Formula & System & Method & Remark & Germanium 4s content of the orbital vacated by vertical electron removal [%] & Chlorine 3p content of the orbital vacated by vertical electron removal [%] & Germanium 4p content of the orbital vacated by vertical electron removal [%] & Oxygen 2p content of the orbital vacated by vertical electron removal [%] & r$_{rms}$ of the orbital vacated on vertical ionisation [Å] \\
\hline
gaseous GeOCl & name: chlorooxogermanium & ωB97M-V//ωB97X-D3(BJ) & spin-contaminated & 33 & 29 & 20 & 13 & 1.8 \\